- H_i in a-In2O3, Fermi level at the conduction band edge, relative to ½H2: HISS (remark: a learned potential made the glass; not checked against measurements; some of its traps are shallow in r2SCAN, and may ionise in a larger cell) standard deviation of the site-dependent formation energy for the charge state q = -1 0.53 eV
- Ge, pair made of a substitutional As impurity and the H interstitial (As_{Ge}–H_{i}), global-minimum configuration found for each charge state: DD-r2SCAN V_rel (q = 0) 6.8 Å^3, dE_f/dε for biaxial strain in the (001) plane, tension positive, q = 0 -41 meV/%, strain derivative of the defect formation energy for uniaxial stress along [110] (tensile strain positive), charge state 0, minimum over defect orientations -34 meV/%, strain sensitivity of the defect formation energy under [110] uniaxial tensile stress, signed maximum over orientations (q = 0) -6 meV/%